crystal  space group  system  functional  remark  result  experimental value
defective SrHfO3 in the perovskite structure with 1 O vacancy and 2 Sr-site Na per 8 f.u.  -  lowest arrangement found, stress-free, space group Pm, pseudocubic axes a ≤ b ≤ c  r2SCAN+rVV10  not checked against measurements  cell parameter a 4.043 angstrom; lattice constant b 4.060 angstrom; lattice parameter c 4.084 angstrom; V per formula unit 67.03 Å3; average cation–anion–cation bond angle between linked octahedra 157.0 °; largest deviation of α, β or γ from 90° 0.4 °  -
zb-BeO:Zn with Zn on 50% of cation sites  -  stress-free, one quasi-random Be24Zn24O48 cell  DFT (LDA)  not checked against measurements  unit-cell parameter a 4.123 angstrom  -
GaN in the flat-layer P6_3/mmc-type hexagonal structure (planarity imposed), with Sr on 12.5% and Sn on 12.5% of cation sites  -  stress-free, one quasi-random Ga36Sr6Sn6N48 cell  r2SCAN+rVV10  not checked against measurements  unit-cell parameter a 3.465 angstrom; lattice constant c 4.808 angstrom  -
AlN in the flat-layer P6_3/mmc-type hexagonal structure (planarity imposed), with Zn on 8.33% and Zr on 8.33% of cation sites  -  clamped to the wurtzite phase's (0001) plane at 0% biaxial strain, one quasi-random Al40Zn4Zr4N48 cell  r2SCAN+rVV10  not checked against measurements  unit-cell parameter a 3.165 angstrom; lattice constant c 4.545 angstrom  -
ZnO in the flat-layer P6_3/mmc-type hexagonal structure (planarity imposed), with Na on 8.33% and Y on 8.33% of cation sites  -  stress-free, one quasi-random Zn40Na4Y4O48 cell  DFT-r2SCAN  not checked against measurements  unit-cell parameter a 3.485 angstrom; lattice constant c 4.545 angstrom  -
strontium and germanium co-doped zinc blende GaN, 12.5 at.% Sr and 12.5 at.% Ge on the cation sublattice  -  stress-free, one quasi-random Ga36Sr6Ge6N48 cell  DFT (LDA)  not checked against measurements  unit-cell parameter a 4.570 angstrom  -
zb-GaN:Cr with Cr on 4.17% of cation sites  -  stress-free, one quasi-random Ga46Cr2N48 cell  DFT (LDA)  not checked against measurements  unit-cell parameter a 4.458 angstrom  -
calcium and titanium co-doped zinc blende Al0.75Sc0.25N, 8.33 at.% Ca and 8.33 at.% Ti on the cation sublattice  -  stress-free, one quasi-random Al28Sc12Ti4Ca4N48 cell  r2SCAN+rVV10  not checked against measurements  unit-cell parameter a 4.578 angstrom  -
lithium and titanium co-doped zinc blende GaN, 8.33 at.% Li and 16.7 at.% Ti on the cation sublattice  -  stress-free, one quasi-random Ga36Ti8Li4N48 cell  r2SCAN+rVV10  not checked against measurements  unit-cell parameter a 4.512 angstrom  -
wurtzite ZnO with 33.3% Co on the cation sublattice  -  stress-free, one quasi-random Zn32Co16O48 cell  DFT-PBEsol  not checked against measurements; an electronic state is unsure  unit-cell parameter a 3.214 angstrom; lattice constant c 5.203 angstrom  -
AlN in the flat-layer P6_3/mmc-type hexagonal structure (planarity imposed), with Ca on 4.17% and Ge on 4.17% of cation sites  -  stress-free, one quasi-random Al44Ca2Ge2N48 cell  DFT-PBEsol  not checked against measurements  unit-cell parameter a 3.329 angstrom; lattice constant c 4.190 angstrom  -
TiO2:Y (rutile, 2 Y_Ti + 1 V_O in 8 f.u.)  -  lowest arrangement found, (101) film clamped to the lattice of IrO2, space group P1, the ideal rutile cell's axes  DFT-PBEsol  not checked against measurements; the rutile cell is partly reconstructed; the film keeps a shear from its dopants' order  cell parameter a 4.663 angstrom; lattice constant b 4.481 angstrom; lattice parameter c 3.211 angstrom  -
GaN in the flat-layer P6_3/mmc-type hexagonal structure (planarity imposed), with Mg on 12.5% and Sn on 12.5% of cation sites  -  stress-free, one quasi-random Ga36Mg6Sn6N48 cell  DFT-PBEsol  not checked against measurements  unit-cell parameter a 3.387 angstrom; lattice constant c 4.687 angstrom  -
a (001) superlattice of rock-salt MgO and ZnO  -  3 and 1 cation planes in turn, stress-free, space group P4/mmm, pseudocubic axes a ≤ b  DFT (LDA)  not checked against measurements  cell parameter a 4.179 angstrom; lattice constant b 4.179 angstrom; lattice parameter c 4.173 angstrom; V per formula unit 18.22 Å3  -
beryllium and tin co-doped zinc blende AlN, 12.5 at.% Be and 12.5 at.% Sn on the cation sublattice  -  stress-free, one quasi-random Al36Be6Sn6N48 cell  DFT-r2SCAN  not checked against measurements  unit-cell parameter a 4.398 angstrom  -
indium and yttrium co-doped zinc blende AlN, 16.7 at.% In and 16.7 at.% Y on the cation sublattice  -  stress-free, one quasi-random Al32In8Y8N48 cell  DFT-r2SCAN  not checked against measurements  unit-cell parameter a 4.615 angstrom  -
perovskite BaTiO3 with 6 Nd for Ba and 6 Al for Ti in 8 formula units  -  one quasi-random cell, stress-free, space group Ama2, pseudocubic axes a ≤ b ≤ c  r2SCAN+rVV10  not checked against measurements  cell parameter a 3.792 angstrom; lattice constant b 3.819 angstrom; lattice parameter c 3.819 angstrom; V per formula unit 55.30 Å3; average cation–anion–cation bond angle between linked octahedra 167.5 °; largest deviation of α, β or γ from 90° 0.2 °  -
layered hexagonal (held flat) AlN with Hf on 6.25% of the cation sites and compensating vacancies on 2.08% of the cation sites  -  clamped to the wurtzite phase's (0001) plane at +2% biaxial strain, one quasi-random Al44Hf3N48 cell  DFT-PBEsol  not checked against measurements  unit-cell parameter a 3.210 angstrom; lattice constant c 4.370 angstrom  -
indium and lanthanum co-doped zinc blende AlN, 8.33 at.% In and 8.33 at.% La on the cation sublattice  -  stress-free, one quasi-random Al40In4La4N48 cell  DFT-PBEsol  not checked against measurements  unit-cell parameter a 4.519 angstrom  -
stannous oxide  P4/nmm  litharge structure  optB88-vdW  -  a-axis lattice constant 3.857 angstrom; lattice parameter c 4.931 angstrom  a = 3.77 Å (tetragonal)
rutile TiO2 with 1 La for Ti and 1 V for Ti in 16 formula units  -  lowest arrangement found, stress-free, space group P1, the ideal rutile cell's axes a ≤ b  DFT (LDA)  not checked against measurements; the rutile cell is partly reconstructed; the rutile cell can't hold a distortion that may lower it  cell parameter a 4.586 angstrom; lattice constant b 4.588 angstrom; lattice parameter c 2.974 angstrom; V per formula unit 31.28 Å3; largest deviation of α, β or γ from 90° 0.9 °  -
Pca21-phase Hf0.5Zr0.5O2 with strontium on 3.12% of its cation sites, 1.56% of its O sites vacant to compensate and a further 1.56% vacant without compensation  -  stress-free, one quasi-random Zr16Hf15SrO62 cell  DFT (LDA)  not checked against measurements  unit-cell parameter a 5.186 angstrom; b 5.009 angstrom; lattice constant c 5.041 angstrom  -
layered hexagonal (held flat) Al0.75Sc0.25N with C on 2.08% of the anion sites and O on 2.08% of the anion sites  -  stress-free, one quasi-random Al36Sc12CN46O cell  DFT-r2SCAN  not checked against measurements  unit-cell parameter a 3.393 angstrom; lattice constant c 4.282 angstrom  -
BaZrO3 (perovskite, 8 f.u.) with N-for-O substitution (×2) and O vacancy (×1)  -  lowest arrangement found, stress-free, space group P1, pseudocubic axes a ≤ b ≤ c  DFT (LDA)  not checked against measurements  cell parameter a 4.143 angstrom; lattice constant b 4.152 angstrom; lattice parameter c 4.165 angstrom; V per formula unit 71.65 Å3; average cation–anion–cation bond angle between linked octahedra 170.3 °; largest deviation of α, β or γ from 90° 0.1 °  -